{"formula": "orthorhombic Co2O3", "sg": "#60", "xc": "r2SCAN+U", "ρ [g/cm³]": 6.70, "energy above the convex hull of competing phases [meV atom⁻¹]": 93, "expt.": "Co2O3 (phase not stated): density 5.18 g/cm³ (given as specific gravity)"}
{"formula": "trigonal WONH", "sg": "#156", "xc": "r2SCAN+rVV10", "atomic volume [Å³/atom]": 9.5}
{"formula": "SrO", "sg": "Pm-3m", "xc": "r2SCAN+U ΔSCF, scaled to measurement", "estimated E_abs (Ce³⁺, lowest 4f→5d) [eV]": 2.91}
{"formula": "Cr4C3", "sg": "Cmmm", "xc": "DFT-r2SCAN", "ρ [g/cm³]": 5.97, "energy above the convex hull of competing phases [meV atom⁻¹]": 73, "cohesive energy of the solid [eV/atom]": 5.19}
{"formula": "trigonal Ag7Zr4O12", "sg": "#157", "xc": "DFT-r2SCAN", "total magnetic moment per atom [μ_B/atom]": 0.00}
{"formula": "tetragonal CaCoRuSi2", "sg": "#129", "xc": "DFT-r2SCAN", "formation energy [eV/atom]": -0.54}
{"formula": "tetragonal VSbO5", "sg": "#92", "xc": "r2SCAN+U+rVV10", "total magnetic moment per atom [μ_B/atom]": 0.00}
{"formula": "rhombohedral Sr2N", "sg": "#166", "xc": "r2SCAN+rVV10", "formation energy [eV/atom]": -0.72}
{"formula": "KMoReO7", "sg": "Cmc21", "xc": "r2SCAN+U+rVV10", "shear elastic modulus [GPa]": 17, "modulus of elasticity [GPa]": 42}
{"formula": "orthorhombic Tl2CuVSe4", "sg": "#70", "xc": "r2SCAN+rVV10", "atomic volume [Å³/atom]": 26.4}
{"formula": "rhombohedral Bi3ScS6", "sg": "#148", "xc": "r2SCAN+rVV10", "formation energy [eV/atom]": -0.83}
{"formula": "triclinic V10S21", "sg": "#2", "xc": "r2SCAN+rVV10", "formation energy [eV/atom]": -1.00}
{"formula": "trigonal VSiN3", "sg": "#164", "xc": "DFT-r2SCAN", "ρ [g/cm³]": 3.70, "energy above the convex hull of competing phases [meV atom⁻¹]": 226, "cohesive energy of the solid [eV/atom]": 5.65}
{"formula": "monoclinic Pr2ScGaO6", "sg": "#14", "xc": "DFT-HSE06", "remark": "4f levels left out", "calculated VBM–CBM gap [eV]": 6.14}
{"formula": "monoclinic Li2NiO3", "sg": "#15", "xc": "r2SCAN+U", "calculated smallest direct gap [eV]": 1.76}
{"formula": "chalcopyrite MgSiAs2", "sg": "I-42d", "case": "(102) surface", "xc": "r2SCAN+rVV10", "surface energy [J m-2]": 0.87}